Simulation summary

the aqueous cleavage of the Si-Si bond of Si(SiH3)2(OH)-SiH3 (a cluster model of silicon) by water, 2 further explicit waters, in pure water, a second alternative to the lowest path found, direct path with no adduct; ωB97M-V/C-PCM//B3LYP-D4 (remark: this method missed its lab check); Gibbs energy of activation at 25 °C taken as the largest increase from the reactants or any preceding minimum 129.1 kJ/mol
ZrF3-NHZr(OH)3 + HF2⁻ reaction in water (Zr–N cleavage, cluster model of an oxidized Zr nitride surface), +3 explicit H₂O, c(etchant) = 1 mol/L, metal first coordinates the entering group, alternative to the most favorable path found; PBE0-D3(BJ)/SMD//B3LYP-D4 (remark: this method missed its lab check; the metal has fewer neighbors than in many solids, so may react far more easily than its film; the metal may hold too few waters; ωB97M-V's barriers on metals are below measured ones; forms with a further bridge, which can be much lower, were left out); Gibbs energy of activation at 25 °C taken as the largest increase from the reactants or any preceding minimum 84.8 kJ/mol
Ge-Ge scission by OH⁻(aq) (Ge model cluster: GeH(OH)2-GeH3), 3 added explicit waters, c(etchant) = 1 mol/L, along the associative path; ωB97M-V/SMD//B3LYP-D4 (remark: this method missed its lab check; ωB97M-V's barriers for Ge and SiGe are far above those from measured etch rates); Gibbs energy of activation at 25 °C taken as the largest increase from the reactants or any preceding minimum 74.9 kJ/mol; log10 of the reaction rate per bond in 1/s from the Eyring equation at 25 °C with 1 M etchant -0.3; log10 of the bimolecular Eyring rate constant per bond (L mol⁻¹ s⁻¹, 25 °C, dilute limit) -0.3
reaction of aqueous H3PO4 with Si(SiH3)3-H (a cluster model of silicon) that breaks the Si-H bond, adduct-free direct pathway, 1 M etchant, 3 added explicit waters; LC-ωPBE-D3(BJ)/SMD//B3LYP-D4 (remark: this method missed its lab check); Gibbs energy of activation at 25 °C taken as the largest increase from the reactants or any preceding minimum 115.0 kJ/mol; log10 of the reaction rate per bond in 1/s from the Eyring equation at 25 °C with 1 M etchant -7.4
H3O⁺-assisted hydrolysis of Si(OH)3–OSiH3 (a cluster mimicking SiO2) at the Si–O bond in water, 3 added explicit waters, c(etchant) = 1 mol/L, along the associative path; ωB97M-V/C-PCM//B3LYP-D4 (remark: this method missed its lab check; probably too high, as the hydronium must stay beside the bond); Gibbs energy of activation at 25 °C taken as the largest increase from the reactants or any preceding minimum 84.5 kJ/mol; log10 of the reaction rate per bond in 1/s from the Eyring equation at 25 °C with 1 M etchant -2.0
Si-Si scission by HF(aq) (Si model cluster: Si(OH)3-SiH3), 3 added explicit waters, c(etchant) = 1 mol/L, along the associative path; r2SCAN-D4/SMD//B3LYP-D4 (remark: this method missed its lab check); Gibbs energy of activation at 25 °C taken as the largest increase from the reactants or any preceding minimum 67.6 kJ/mol; log10 of the reaction rate per bond in 1/s from the Eyring equation at 25 °C with 1 M etchant 0.9
Ge-O bond breaking by H2O in the water-solvated GeCl2(OH)-OGeH3 cluster model of GeO2, neat H₂O, associative path, 3 added explicit H₂O; r2SCAN-D4/SMD//B3LYP-D4 (remark: this method missed its lab check); Gibbs energy of activation at 25 °C taken as the largest increase from the reactants or any preceding minimum 27.7 kJ/mol; log10(k_Eyring/s⁻¹) per bond at 25 °C in pure water 7.9
the aqueous cleavage of the Sn-O bond of Sn(OH)3-OIn(OH)2(H2O) (a cluster model of an oxide of In, Ga, Zn or Sn, such as IGZO or ITO) by HF, 3 further explicit waters, etchant at 1 mol/L, a path on which the metal first binds the new group; r2SCAN-D4/SMD//B3LYP-D4 (remark: this method missed its lab check; the metal has fewer neighbors than in many solids, so may react far more easily than its film; the metal may hold too few waters; ωB97M-V's barriers on metals are below measured ones; forms with a further bridge, which can be much lower, were left out); Gibbs energy of activation at 25 °C taken as the largest increase from the reactants or any preceding minimum 52.8 kJ/mol; log10 of the reaction rate per bond in 1/s from the Eyring equation at 25 °C with 1 M etchant 3.5
aqueous cleavage of the Si-H bond of Si(AsH2)(SiH3)(OH)-H (a cluster model of silicon with arsenic) by HF, 3 added explicit waters, c(etchant) = 1 mol/L, along the associative path; LC-ωPBE-D3(BJ)/SMD//B3LYP-D4 (remark: this method missed its lab check); Gibbs energy of activation at 25 °C taken as the largest increase from the reactants or any preceding minimum 68.2 kJ/mol; log10 of the reaction rate per bond in 1/s from the Eyring equation at 25 °C with 1 M etchant 0.8
H3O⁺-assisted hydrolysis of Si(GeH3)(OH)2–GeH3 (a cluster mimicking SiGe) at the Si–Ge bond in water, 3 extra explicit H2O, [etchant] = 1 M, associative alternative to the lowest pathway found; ωB97M-V/SMD//B3LYP-D4 (remark: this method missed its lab check; a structure keeps a stray imaginary mode; probably too high, as the hydronium must stay beside the bond; ωB97M-V's barriers for Ge and SiGe are far above those from measured etch rates); Gibbs energy of activation at 25 °C taken as the largest increase from the reactants or any preceding minimum 132.7 kJ/mol
Al–O bond cleavage by H3PO4 in the aluminum silicate cluster model Al(OH)2(H2O)-OSi(OH)3 in aqueous solution, 3 additional explicit water molecules, 1 M etchant, pathway in which the metal first binds the incoming group; PBE0-D3(BJ)/SMD//B3LYP-D4 (remark: this method missed its lab check; the metal has fewer neighbors than in many solids, so may react far more easily than its film; the metal may hold too few waters; ωB97M-V's barriers on metals are below measured ones; forms with a further bridge, which can be much lower, were left out); Gibbs energy of activation at 25 °C taken as the largest increase from the reactants or any preceding minimum 34.9 kJ/mol; log10 of the reaction rate per bond in 1/s from the Eyring equation at 25 °C with 1 M etchant 6.7
H2F3⁻-induced Si–Si cleavage of SiH2(SiH3)-SiH3 in water (cluster model for Si), 3 added explicit waters, c(etchant) = 1 mol/L, along the associative path; DLPNO-CCSD(T)/CBS//B3LYP-D4 plus ωB97M-V/SMD solvation (remark: this method missed its lab check); Gibbs energy of activation at 25 °C taken as the largest increase from the reactants or any preceding minimum 117.5 kJ/mol; log10 of the reaction rate per bond in 1/s from the Eyring equation at 25 °C with 1 M etchant -7.8
aqueous cleavage of the Si-O bond of Si(OH)3-OB(OH)3⁻ (a cluster model of borosilicate glass) by HF with H3O⁺, explicit solvation by 3 extra waters, 1 molar etchant in preassociated form, associative channel, distinct from the lowest channel identified; ωB97M-V/C-PCM//B3LYP-D4 (remark: this method missed its lab check); Gibbs energy of activation at 25 °C taken as the largest increase from the reactants or any preceding minimum 64.6 kJ/mol
the aqueous cleavage of the Ge-O bond of GeCl(OH)2-OGeH3 (a cluster model of GeO2) by F⁻, 3 further explicit waters, etchant at 1 mol/L, an alternative to the lowest path found, associative path; ωB97M-V/C-PCM//B3LYP-D4 (remark: this method missed its lab check); Gibbs energy of activation at 25 °C taken as the largest increase from the reactants or any preceding minimum 82.4 kJ/mol
aqueous Si(OH)2F-OSi(OH)3 + OH⁻ reaction (Si–O cleavage, SiO2 cluster model), no further explicit waters, etchant at 1 mol/L, associative path; DLPNO-CCSD(T)/CBS//B3LYP-D4 plus ωB97M-V/SMD solvation (remark: this method missed its lab check; with so few waters the separated reactants lie too high, so the etchant seems too reactive); Gibbs energy of activation at 25 °C taken as the largest increase from the reactants or any preceding minimum 37.9 kJ/mol; log10 of the reaction rate per bond in 1/s from the Eyring equation at 25 °C with 1 M etchant 6.1
bond-cleaving attack of F⁻ in water on the Ti–N bond of Ti(OH)3-NHTi(OH)3 (a model cluster for an oxidized Ti nitride surface), 3 additional explicit water molecules, 1 M etchant, pathway in which the metal first binds the incoming group; PBE0-D3(BJ)/SMD//B3LYP-D4 (remark: this method missed its lab check; the metal has fewer neighbors than in many solids, so may react far more easily than its film; the metal may hold too few waters; ωB97M-V's barriers on metals are below measured ones; forms with a further bridge, which can be much lower, were left out); Gibbs energy of activation at 25 °C taken as the largest increase from the reactants or any preceding minimum 21.5 kJ/mol; log10 of the reaction rate per bond in 1/s from the Eyring equation at 25 °C with 1 M etchant 9.0
the aqueous cleavage of the Si-N bond of Si(NH2)2F-N(SiH3)2 (a cluster model of silicon nitride) by water (helped by H3PO4), 3 further explicit waters, etchant at 1 mol/L, an alternative to the lowest path found, associative path; PBE0-D3(BJ)/SMD//B3LYP-D4 (remark: this method missed its lab check; ωB97M-V's Si-N barriers are far below those from measured etch rates); Gibbs energy of activation at 25 °C taken as the largest increase from the reactants or any preceding minimum 42.9 kJ/mol
the aqueous oxidation of the Si-Si bond of SiHF2-SiH3 (a cluster model of silicon) by H2O2, 3 further explicit waters, etchant at 1 mol/L, multistep oxidation; ωB97M-V/C-PCM//B3LYP-D4 (remark: this method missed its lab check); Gibbs energy of activation at 25 °C taken as the largest increase from the reactants or any preceding minimum 70.4 kJ/mol; log10 of the reaction rate per bond in 1/s from the Eyring equation at 25 °C with 1 M etchant 0.5
the aqueous cleavage of the Ge-F bond of Ge(OH)3-F by HCl, 3 further explicit waters, etchant at 1 mol/L, its parts already together, associative path; DLPNO-CCSD(T)/CBS//B3LYP-D4 plus ωB97M-V/SMD solvation (remark: this method missed its lab check); Gibbs energy of activation at 25 °C taken as the largest increase from the reactants or any preceding minimum 35.6 kJ/mol; lg(k/s⁻¹) per bond from Eyring theory at 25 °C and c(preassociated etchant) = 1 mol/L 6.6
H3O⁺-assisted hydrolysis of Si(OH)3–NHSi(CH3)3 (a cluster mimicking SiCN) at the Si–N bond in water, 3 extra explicit H2O, [etchant] = 1 M, associative alternative to the lowest pathway found; ωB97M-V/C-PCM//B3LYP-D4 (remark: this method missed its lab check; the vibrations don't confirm a saddle; ωB97M-V's Si-N barriers are far below those from measured etch rates); Gibbs energy of activation at 25 °C taken as the largest increase from the reactants or any preceding minimum 43.2 kJ/mol
Ge-N bond breaking by aqueous H3PO4 etchant on surface-oxidized Ge nitride (surface cluster model Ge(OH)3-NHGe(OH)3), 3 added explicit waters, c(etchant) = 1 mol/L, along the associative path; ωB97M-V/SMD//B3LYP-D4 (remark: this method missed its lab check); Gibbs energy of activation at 25 °C taken as the largest increase from the reactants or any preceding minimum 15.5 kJ/mol; log10 of the reaction rate per bond in 1/s from the Eyring equation at 25 °C with 1 M etchant 10.1
the aqueous cleavage of the Al-O bond of Al(OH)2(H2O)-OAl(OH)2(H2O) (a cluster model of Al2O3) by oxalic acid, 3 further explicit waters, etchant at 1 mol/L, a path on which the metal first binds the new group; r2SCAN-D4/SMD//B3LYP-D4 (remark: this method missed its lab check; the metal has fewer neighbors than in many solids, so may react far more easily than its film; the metal may hold too few waters; ωB97M-V's barriers on metals are below measured ones; forms with a further bridge, which can be much lower, were left out); Gibbs energy of activation at 25 °C taken as the largest increase from the reactants or any preceding minimum 72.4 kJ/mol; log10 of the reaction rate per bond in 1/s from the Eyring equation at 25 °C with 1 M etchant 0.1
the aqueous cleavage of the Si-O bond of Si(OH)2F-OSi(OH)3 (a cluster model of SiO2) by water (helped by acetic acid), 3 further explicit waters, etchant at 1 mol/L, associative path; PBE0-D3(BJ)/SMD//B3LYP-D4 (remark: this method missed its lab check); Gibbs energy of activation at 25 °C taken as the largest increase from the reactants or any preceding minimum 59.0 kJ/mol; log10 of the reaction rate per bond in 1/s from the Eyring equation at 25 °C with 1 M etchant 2.5
Si(NHSiH3)(NH2)2-NHSiH3 + HF reaction in water (Si–N bond breaking, silicon nitride cluster model), 3 added explicit waters, c(etchant) = 1 mol/L, along the associative path; ωB97M-V/C-PCM//B3LYP-D4 (remark: this method missed its lab check; probably overstates the barrier, as another protonated group would leave first; ωB97M-V's Si-N barriers are far below those from measured etch rates); Gibbs energy of activation at 25 °C taken as the largest increase from the reactants or any preceding minimum 72.3 kJ/mol; log10 of the reaction rate per bond in 1/s from the Eyring equation at 25 °C with 1 M etchant 0.1